Computed values

rev-vdW-DF2 predicts that the band of the antisymmetric N-H stretch of hydrogen-bonded NH2 bonded to Ru and Si (one mode per cell) at the reacting site after the step Ru(chd)(CO)3 → Ru(chd)(CO)2* + CO (chd = 1,3-cyclohexadiene) on (0001)-oriented β-Si₃N₄ with 6.0 NH₂ and 6.0 NH surface species per nm² (slab model with a cell area of 1.5 nm²) (remark: such values missed their lab check in r2SCAN+rVV10; the product may have lower forms) has a harmonic wavenumber of 3367 cm-1. LAK on r2SCAN geometries gives a Ga atom (bonded to 4 O; 3.37 Å from the defect) at interstitial H (charge -1; as H on metal; nearest metals Ga at 1.6 Å, In at 2.5 Å, In at 2.8 Å, In at 3.0 Å and Ga at 3.2 Å) in amorphous In-Ga oxide (In:Ga = 2:1) (remark: such values missed their lab check; a learned potential made the glass; usually not the lowest form at this charge) a ⁷¹Ga quadrupole coupling C_Q (eQV_zz/h) of 27.6 MHz. HSE06 ΔSCF on r2SCAN geometries predicts that the silicon–zinc complex (Si_{Ga}–Zn_{Ga}) in zinc-blende gallium monoarsenide (space group No. 216) (charge 0, atom: Zn with 4 As at 2.43 to 2.48 Å, part of the defect) (remark: such values missed their lab check, which had only other elements; one k-point can split like atoms by about 0.3 eV) has a Zn 2p core-level shift with respect to Zn_Ga in the -1 charge state of 0.30 eV. HSE06 on r2SCAN geometries predicts that an O atom (bonded to 1 Ga and 2 Zn; 3.93 Å from the defect) at interstitial H (charge -1; as a hydroxyl; nearest metals Zn at 2.4 Å, Ga at 2.4 Å, Ga at 2.6 Å, Ga at 2.8 Å and Zn at 3.1 Å) in amorphous InGaZnO_x (In/Ga/Zn molar ratio 1/3/6) (remark: such values missed their lab check; a learned potential made the glass; metals trap two of the electrons, and in HSE06 such forms are almost never as stable as charge +1) has a ¹⁷O quadrupole coupling constant (C_Q) of 5.28 MHz. RPBE on rescaled r2SCAN geometries predicts that a freestanding (110) thin film (t = 4.91 nm) of molybdenum (space group No. 229) (22-layer slab) (remark: this method missed its lab check on elements' work functions) has a Φ of 4.39 eV. HSE06 ΔSCF on r2SCAN geometries predicts that an O atom (neighbours Zn at 1.88 Å (which has 4 O), Zn at 1.93 Å (4 O), Zn at 2.11 Å (4 O), In at 2.13 Å (3 O); 2.5 Å from the defect) at an O vacancy (charge 0; the missing O was bonded to 2 In and 2 Zn; nearest metals In at 1.9 Å, In at 1.9 Å, Zn at 2.2 Å, Zn at 2.3 Å and Ga at 3.4 Å) in amorphous InGaZnO4 (cooled at 3 K/ps) (remark: not checked against measurements; a learned potential made the glass) has an O 1s core-level shift (CLS) from the mean O binding energy in the pristine film of 0.09 eV. LAK on r2SCAN geometries predicts that an O atom (bonded to 3 In and 1 Zn; 3.79 Å from the defect) at an O vacancy holding one H (charge +1; as H on metal; the missing O was bonded to 1 In and 3 Zn; nearest metals Zn at 1.9 Å, Zn at 2.3 Å, Zn at 2.5 Å, In at 2.8 Å and Zn at 3.8 Å) in amorphous In-Ga-Zn oxide (In:Ga:Zn = 2:1:2) (remark: such values missed their lab check; a learned potential made the glass) has a ¹⁷O quadrupole coupling constant (C_Q) of -2.26 MHz. DFT-HSE06 gives a Ga vacancy with added H near the interface of SiO₂ on the polar faces of GaN (3.3 Å inside GaN from interface 1, SiO₂/GaN on the (0001) Ga face) (remark: one site in one model; not checked against measurements) a dissociation energy for release of a free H atom, defect charge q = 0 in both initial and final states of 4.86 eV, a dissociation energy for release of a free H atom, defect charge q = -1 in both initial and final states of 4.90 eV, a dissociation energy for release of a free H atom, defect charge q = -2 in both initial and final states of 5.03 eV, an energy gain on capture of a neutral H atom from vacuum (Fermi level at the centre of the GaN gap, positive if exothermic) of 4.97 eV and a H binding energy E_b (free-atom reference, positive if bound, E_F at the GaN CBM) of 4.01 eV. r2SCAN+rVV10 gives a bilayer of MoSSe (Se-Mo-S from the bottom) on MoSSe (S-Mo-Se from the bottom) in AbA BcB stacking (at -2% biaxial strain, sites lettered from the bottom, anions in capitals) (remark: not checked against measurements) a K-point valence band edge referenced to the upper vacuum level of -6.196 eV, a layer 1 character of the valence-band maximum (bottom layer = 1) of 1 %, a layer 2 character of the valence-band maximum (bottom layer = 1) of 99 %, a vacuum-aligned CBM at fractional position 0.56 along Γ→K (top-side vacuum reference) of -4.622 eV, a CBM weight on layer 1 from the bottom of 55 % and a CBM weight on layer 2 from the bottom of 45 %. r2SCAN ΔSCF gives a Ga atom (neighbours O at 1.89, 1.95, 1.95 and 2.03 Å; H at 1.62 Å; nearest metal Ga at 2.76 Å; 1.62 Å from the defect) at an O vacancy holding two H (charge 0; as two H on metals; the missing O was bonded to 2 Ga and 2 Zn; nearest metals Ga at 2.2 Å, Ga at 2.4 Å, Zn at 2.5 Å, Zn at 2.6 Å and Ga at 3.6 Å) in Ga-Zn-O in the amorphous phase (Ga:Zn at. ratio 2:1) (remark: not checked against measurements; a learned potential made the glass) a Ga 2p core-level shift (CLS) from the mean Ga binding energy in the pristine film of -0.66 eV. r2SCAN+rVV10 gives zincblende BeO with 25% Mg cation substitution (relaxed lattice parameters and positions (zero stress), one Be₃₆Mg₁₂O₄₈ SQS, no configurational averaging) (remark: not checked against measurements) a unit-cell dimension a of 3.985 Å. DFT-r2SCAN gives an O atom (bonded to 1 In, 1 Ga and 1 Zn; 3.10 Å from the defect) at an O vacancy holding one H (charge +1; as H on metal; the missing O was bonded to 2 In, 1 Ga and 1 Zn; nearest metals Zn at 2.0 Å, In at 2.2 Å, In at 2.3 Å, Ga at 2.5 Å and In at 3.3 Å) in amorphous InGaZnO_x (In/Ga/Zn molar ratio 1/2/1) (remark: not checked against measurements; a learned potential made the glass; without the cell's charged background, about 0.2 eV higher per unit of positive charge; with the core hole its sign may differ) an initial-state O 1s binding energy relative to the average for oxygen in the defect-free film of -0.29 eV and a change in the atom's initial-state O 1s binding energy on introducing the defect of -0.02 eV.